Compound & Symmetry & Case & Method & Density of states within about 0.4 eV of the Fermi energy [states/eV per atom] & Strain energy [meV atom⁻¹] & τ [GPa] \\
\hline
intermetallic RhSn2 & Pnma, no. 62 & sheared by +3.6% between the [001] and [100] axes & DFT-PBEsol & 0.472 & 3.562 & 1.570 \\